{"formula": "HCl adsorbed on bare Ge(100), with buckled dimers (p(2×2))", "case": "coverage 0.78 per nm², intact", "xc": "RPA+rSE@PBEsol//r²SCAN+rVV10", "remark": "not checked against measurements; probably bound too strongly, as single excitations are large; at best metastable, as a reacted form is lower in r2SCAN+rVV10", "adsorption energy (negative if bound) [eV]": -0.28}
{"formula": "MoCl5 adsorbed on bare Ru(0001)", "case": "coverage 0.99 per nm², intact", "xc": "rev-vdW-DF2", "remark": "the same calculation in r2SCAN+rVV10 missed its lab check", "adsorption energy (negative if bound) [eV]": -5.31}
{"formula": "ZnEt2 adsorbed on hydroxylated monoclinic ZrO2(-111), with 4.5 bridging OH per nm²", "case": "coverage 0.75 × 10¹⁴ cm⁻², molecular state", "xc": "RPA@PBEsol//r²SCAN+rVV10", "remark": "not checked against measurements; a bond of the surface opens", "adsorption energy (negative if bound) [eV]": -1.23}
{"formula": "MoOI3 adsorbed on Si-terminated tetragonal MoSi2(112)", "xc": "r²SCAN+rVV10//rev-vdW-DF2", "remark": "the same calculation in rev-vdW-DF2 missed its lab check; some starts fell apart, so it may be short-lived", "adsorption energy E_ads (negative = bound) [eV]": -4.38, "ΔE_f [Mo(s), HI(g), H₂O(g), H₂(g) reference] [eV]": -5.21}
{"formula": "Ti(NMe2)4 adsorbed on Si(111), with one H on each top Si atom", "case": "coverage 0.87 × 10¹⁴ cm⁻², molecular state", "xc": "RPBE-D3//r²SCAN+rVV10", "remark": "not checked against measurements", "adsorption energy (negative if bound) [eV]": -0.55}
{"formula": "SiFI₃* on Si-terminated TaSi₂(101̄2)", "xc": "rev-vdW-DF2", "remark": "this method missed its lab check", "adsorption energy E_ads (negative = bound) [eV]": -0.66, "reaction energy of formation from gaseous HF, SiH₄, HI and H₂ [eV]": -3.82}
{"formula": "HF on an initially clean (010) face of NiSi, orthorhombic Pnma cell, shortest axis b", "case": "coverage 0.89 × 10¹⁴ cm⁻², molecular state", "xc": "vdW-DF2", "remark": "not checked against measurements; the thin slab distorts; the surface is metastable, as it has a lower form; at best metastable, as a reacted form is lower in r2SCAN+rVV10", "adsorption energy (negative if bound) [eV]": -0.18}
{"formula": "Co(EtCp)2 adsorbed on α-cristobalite SiO2(101) with 4.9 single silanols per nm²", "case": "coverage 0.61 × 10¹⁴ cm⁻², molecular state", "xc": "RPBE-D3//r²SCAN+rVV10", "remark": "the same calculation in r2SCAN+rVV10 missed its lab check", "adsorption energy (negative if bound) [eV]": -0.79}
{"formula": "CH₂CHCCH* on Mo(111)", "xc": "rev-vdW-DF2", "remark": "this method missed its lab check", "adsorption energy E_ads (negative = bound) [eV]": -4.09, "ΔE_form (ref. CH₄(g) and H₂(g)) [eV]": 2.81}
{"formula": "Mo(NMe2)4 adsorbed on hydroxylated monoclinic HfO2(-111), with 2.3 terminal OH and 2.3 bridging OH per nm²", "case": "coverage 0.76 × 10¹⁴ cm⁻², molecular state", "xc": "RPBE-D3//r²SCAN+rVV10", "remark": "not checked against measurements; its spin isn't that in which it was relaxed; not fully relaxed", "adsorption energy (negative if bound) [eV]": -1.15}
{"formula": "RhCp(CO)2 adsorbed on Si-terminated MnP-type RhSi(011) (axes b < a < c)", "xc": "rev-vdW-DF2", "remark": "this method missed its lab check; some starts fell apart, so it may be short-lived", "adsorption energy E_ads (negative = bound) [eV]": -1.97, "ΔE_f [Rh(s), CH₄(g), H₂O(g), H₂(g) reference] [eV]": 8.19}
{"formula": "SiCl₃CH₃ on Si-terminated C54-TiSi₂(111)", "xc": "rev-vdW-DF2", "remark": "this method missed its lab check", "adsorption energy E_ads (negative = bound) [eV]": -0.39, "reaction energy of formation from gaseous CH₄, SiH₄, HCl and H₂ [eV]": -2.77}
{"formula": "H2Se adsorbed on bare anatase TiO2(101)", "case": "coverage 0.86 per nm², intact", "xc": "HSE06-D3//r²SCAN+rVV10", "remark": "not checked against measurements", "adsorption energy (negative if bound) [eV]": -0.80}
{"formula": "atomic F adsorbed on Al-terminated θ-CuAl2(001) precovered with 10.9 F per nm²", "case": "A = 1.46 nm²", "xc": "r²SCAN+rVV10//rev-vdW-DF2", "remark": "the same calculation in rev-vdW-DF2 missed its lab check on clean surfaces; the surface itself rearranges; the layer has a lower arrangement that the search missed; the search may have missed a lower arrangement of the layer; may include a further rebuilding of the surface", "adsorption energy E_ads (negative = bound) [eV]": -7.03, "adsorption energy difference from the bare surface (positive if weaker) [eV]": -1.58}
{"formula": "C₂H₂* on Al-terminated Al₃Ta(110)", "xc": "RPBE//rev-vdW-DF2", "remark": "the same calculation in rev-vdW-DF2 missed its lab check", "adsorption energy E_ads (negative = bound) [eV]": -1.16, "ΔE_form (ref. CH₄(g) and H₂(g)) [eV]": 3.37}
{"formula": "HfCp2Me2 adsorbed on bare W(110)", "case": "coverage 0.88 per nm², intact", "xc": "rev-vdW-DF2", "remark": "the same calculation in r2SCAN+rVV10 missed its lab check; partly dissociated, with a bond stretched by over 18%; at best metastable, as a reacted form is lower in r2SCAN+rVV10", "adsorption energy (negative if bound) [eV]": -2.49}
{"formula": "H2O2 adsorbed on a free monolayer of WSe2", "case": "coverage 0.66 per nm², intact", "xc": "HSE06-D3//r²SCAN+rVV10", "remark": "not checked against measurements", "adsorption energy (negative if bound) [eV]": -0.25}
{"formula": "Ni(PF₃)₄/NiAl(110) adsorption system (Al/Ni-terminated, 4.9 Al(CH₃)/nm² preadsorbed)", "case": "A = 1.64 nm²", "xc": "rev-vdW-DF2", "remark": "this method missed its lab check on clean surfaces", "adsorption energy E_ads (negative = bound) [eV]": -0.64, "adsorption energy difference from the bare surface (positive if weaker) [eV]": -0.20}
{"formula": "N₂(ads) on TiN(111) with oxygen termination (1 ML, next nitrogen sites) and an H:O ratio of 1:3 in the terminating layer, H being bound to O", "case": "coverage 1.08 × 10¹⁴ cm⁻², molecular state", "xc": "rev-vdW-DF2", "remark": "not checked against measurements; an idealized termination", "adsorption energy (negative if bound) [eV]": -0.17}
{"formula": "AlCpCl2 adsorbed on Al-terminated Al3Ti(110)", "xc": "rev-vdW-DF2", "remark": "this method missed its lab check", "adsorption energy E_ads (negative = bound) [eV]": -2.19, "ΔE_f [Al(s), CH₄(g), HCl(g), H₂(g) reference] [eV]": 1.47}
{"formula": "TaBr5 adsorbed on bare Cu(111)", "case": "coverage 1.14 per nm², intact", "xc": "r²SCAN+rVV10", "remark": "this method missed its lab check", "adsorption energy (negative if bound) [eV]": -2.38}
{"formula": "cyclo[CH2CH2CH2CHCH] adsorbed on Si-terminated ZrSi2(021) (axes c < a < b)", "xc": "optB88-vdW//rev-vdW-DF2", "remark": "the same calculation in rev-vdW-DF2 missed its lab check", "adsorption energy E_ads (negative = bound) [eV]": -1.29, "ΔE_form (ref. CH₄(g) and H₂(g)) [eV]": 3.51}
{"formula": "OH on a fluorinated bixbyite In₂O₃(111) slab with 3.4 F in bridging sites per nm²", "case": "coverage 0.56 × 10¹⁴ cm⁻², molecular state", "xc": "rev-vdW-DF2//r²SCAN+rVV10", "remark": "not checked against measurements", "adsorption energy (negative if bound) [eV]": -1.37}
{"formula": "thiophene adsorbed on β-Si3N4(0001) with 6.0 F and 6.0 NH per nm²", "case": "coverage 0.67 × 10¹⁴ cm⁻², molecular state", "xc": "ωB97M-V//r²SCAN+rVV10", "remark": "not checked against measurements", "adsorption energy (negative if bound) [eV]": -0.52}